## CeOS [P3m1, No. 156], neutral S vacancy (site 3 of 3), relative to the pure elements, supercell of 36 atoms
DFT (r2SCAN) results
remark: doubtful: it includes the strain energy of another functional's geometry
formation energy E_f: 1.90 eV

## WTaTe4 [P-6m2, No. 187], neutral Te vacancy (next to 3 W), relative to the pure elements, supercell of 24 atoms
rev-vdW-DF2 results
formation energy E_f: 3.19 eV

## Al3As2Sb [Imm2], neutral Sb-on-As antisite, 30-atom cell, from the pure elements
DFT-PBEsol results
formation energy E_f: 0.74 eV

## Ga2CS [R3m, No. 160], neutral Ga self-interstitial, relative to the pure elements, supercell of 28 atoms
DFT-PBEsol results
formation energy E_f: 3.77 eV

## Ca3AsCl3 [Pm-3m, No. 221], neutral Cl self-interstitial, relative to the pure elements, supercell of 28 atoms
DFT-PBEsol results
formation energy E_f: -0.45 eV

## gray As [R-3m], neutral H interstitial, 32-atom cell, from the pure elements
DFT-PBE results
formation energy E_f: 1.02 eV

## InAlP2 [P-4m2, No. 115], neutral In vacancy, referenced to the elemental phases, 32 atoms per supercell, biaxial ε_∥ = -1% in (001)
DFT-PBEsol results
formation energy E_f: 4.00 eV

## Mg5Se2Te3 [C2/m], neutral Mg vacancy (site 3 of 3), 40-atom cell, from the pure elements
DFT-PBE results
formation energy E_f: 2.97 eV

## TiBrCl [P4/nmm], neutral Ti-on-Br antisite, 24-atom cell, from the pure elements
MACE-MPA-0 (machine-learned potential) results
formation energy E_f: 2.33 eV

## manganite (HMnO2), neutral O vacancy (4-fold site), relative to the pure elements, supercell of 32 atoms
r2SCAN+rVV10 results
remark: doubtful: it includes the strain energy of another functional's geometry
formation energy E_f: 4.01 eV

## LiCr3O8 [Pnnm, No. 58], neutral O self-interstitial, relative to the pure elements, supercell of 48 atoms
r2SCAN+rVV10 results
remark: not the ground state; doubtful: it includes the strain energy of another functional's geometry
formation energy E_f: 1.48 eV

## W3MoSi8 [P2/m, No. 10], neutral W vacancy (site 1 of 2), relative to the pure elements, supercell of 24 atoms
r2SCAN+D3(BJ) results
formation energy E_f: 3.75 eV

## Ga5P3As2 [Cm], neutral Ga vacancy (site 1 of 5), 30-atom cell, from the pure elements
DFT-PBEsol results
remark: doubtful
formation energy E_f: 2.85 eV

## cubic diamond (C), neutral C self-interstitial, relative to the pure elements, supercell of 54 atoms
DFT-PBE results
remark: doubtful
formation energy E_f: 12.17 eV

## TaNbN2 [P-6m2, No. 187], neutral N vacancy, relative to the pure elements, supercell of 36 atoms
MACE-MPA-0 (machine-learned potential) results
formation energy E_f: 3.42 eV

## GaBSb2 [R3m], neutral Sb-on-B antisite, 28-atom cell, from the pure elements
DFT-PBE results
remark: doubtful: it includes the strain energy of another functional's geometry
formation energy E_f: 0.98 eV

## cubic ZrO2, neutral Li interstitial, supercell size: 24 atoms, chemical potential limit: Zr-rich
DFT-PBE results
formation energy E_f: 1.84 eV

## Al4SbAs3 [P-42m], neutral Al vacancy, under +1.5% of biaxial strain in the (001) plane, 64-atom cell, from the pure elements
r2SCAN+D4 results
remark: doubtful: it includes the strain energy of another functional's geometry
formation energy E_f: 3.97 eV

## Sc4IrCuAl2 [R-3m], neutral Sc vacancy (next to 4 Al, 3 Cu and 1 Ir), under +0.5% of biaxial strain in the (0001) plane ({111} on the underlying cubic axes), 32-atom cell, from the pure elements
PET-MAD-S 1.6 (machine-learned potential) results
formation energy E_f: 1.87 eV

## Sn2S3Se, neutral Se vacancy in a sheet, relative to the pure elements, supercell of 36 atoms
r2SCAN+D3(BJ)-ATM results
remark: doubtful: it includes the strain energy of another functional's geometry
formation energy E_f: 1.75 eV

## CrMoCN [Pmm2, No. 25], neutral O interstitial, relative to the pure elements, supercell of 32 atoms
DFT-PBE results
formation energy E_f: 3.45 eV

## Mg3CdCu8 [P-4m2, No. 115], neutral antisite Cu on the Mg sublattice (next to 12 Cu and 4 Mg), relative to the pure elements, supercell of 24 atoms
PET-OMAD-S (machine-learned potential) results
formation energy E_f: 0.83 eV

## O3-NaRhO2, neutral antisite Rh on the Na sublattice, referenced to the elemental phases, 28 atoms per supercell, biaxial ε_∥ = -3% in (0001)
SevenNet-l3i5 (machine-learned potential) results
formation energy E_f: 4.37 eV

## Hf3Zr2N5 [C2/m], neutral N vacancy (site 3 of 3), 30-atom cell, from the pure elements
DFT-PBEsol results
remark: doubtful
formation energy E_f: 3.73 eV